fluorinated monoclinic HfO2(-111), with 18.3 F per nm², Hf atom (bonded to 4 I, and to 2 F of the surface) of intact adsorbed HfI4, coverage 0.76 per nm²; r2SCAN ΔSCF on r2SCAN+rVV10 geometries (remark: its lab check passed, but had no case like this; the surface is metastable, as it has a lower form; its calibration, in a metal, may not carry over; at best metastable, as a reacted form is lower; a bond of the surface opens; less sure for a transition metal in a compound); Hf 4f7/2 binding energy (referenced to the vacuum level of the adsorbate-free surface, calibrated to one measured line): 23.01 eV